compound; system; functional; remark; energy of the heaped or upright form less the flat-lying form [eV]
SiO2(101)-supported Cu_3 (α-cristobalite phase, 2.4 –OSiMe3 and 2.4 –OH per nm² of surface); before reaction with the surface; PBEsol; "the same calculation in r2SCAN+rVV10 missed its lab check; may include a change of the surface itself; an atom lies within the surface; the flat form isn't level"; -0.18
silver cluster (n = 4) on a monolayer WS2 support; before reaction with the surface; HSE06+D3(BJ)//r2SCAN+rVV10; the same calculation in r2SCAN+rVV10 missed its lab check; -0.07
a 5-atom Zn cluster on bare monoclinic HfO2(-111); unreacted with the surface; r2SCAN+rVV10; "this method missed its lab check; the flat form isn't level"; -0.14
a 5-atom Ta cluster on bare TiN(100); unreacted with the surface; r2SCAN+rVV10; "this method missed its lab check; the program warned about an electronic state"; -0.09